DFT results

Q: What does DFT-r2SCAN give for tetragonal Th₃Ge₂ (P4/mbm)?
A: The formation energy is -0.76 eV per atom.

Task: estimate the DFT-PBE result for TiMo3CN3 (P3m1).
Answer: density of states within about 0.4 eV of the Fermi level 0.332 states/eV per atom

Task: estimate the DFT-HSE06 result for a neutral Ni vacancy (site 2 of 2) in orthorhombic Ni₃Cs₂Se₄ (Fmmm) (supercell of 36 atoms).
Answer: computed widest gap near the Fermi level 0.903 eV, computed gap between filled and empty levels 0.284 eV and largest spin moment on one atom 0.240 μB

Q: What does HSE06@PBE give for the tetragonal GeO₂ (001) surface (P4₃2₁2) (slab thickness = 9.1 Å)?
A: The electron affinity is 5.81 eV.

Task: estimate the DFT-PBE result for ZrGeSi2N4O2 (P1) (remark: doubtful: it includes the strain energy of another functional's geometry).
Answer: formation energy -1.32 eV per atom

Task: estimate the DFT-PBE result for the trigonal NiCoAs₂ (11-20) surface (P-3m1) (slab thickness = 3.6 Å).
Answer: surface energy 0.54 J/m²

Task: estimate the DFT-PBE result for a neutral N vacancy (site 3 of 4) in trigonal MoWN₂ (P3m1) (32-atom supercell, elemental reference states) (remark: doubtful: it includes the strain energy of another functional's geometry).
Answer: formation energy 0.99 eV

Task: estimate the DFT-PBEsol result for the monoclinic ZnHgCdTe₃ (010) surface (Cm) (slab thickness = 9.2 Å).
Answer: ionization energy 5.21 eV

Task: estimate the r2SCAN+D3(BJ) result for In2TeSe (C2/m).
Answer: lattice constant a 17.89 Å, lattice constant b 4.258 Å, lattice constant c 12.77 Å, density 6.059 g/cm³, mean distance to the nearest neighbour 2.752 Å and β of the conventional cell 100.4 °

Task: estimate the DFT-PBEsol result for HfZrSiO6 (P1).
Answer: static dielectric constant 4.9

Q: What does Stillinger-Weber (force field) give for orthorhombic Cd₂ZnS₃ (Cmc2₁)?
A: The volume is 23.0 Å³ per atom.

Q: What does DFT-HSE06 give for trigonal W₂Se₃Te (P3m1)?
A: The computed widest gap near the Fermi level is 1.194 eV and the computed gap between filled and empty levels is 1.194 eV.